Calculated properties

When Rb₂MnCl₆ (space group Fm3̄m) is calculated with HSE06, the largest magnitude of the magnetisation integrated over one Mn-centred atomic sphere is 3.18 μB.
When K2AgCu2Cl6 (space group C2/m) is calculated with HSE06, the largest magnitude of the magnetisation integrated over one Cu-centred atomic sphere is 0.29 μB.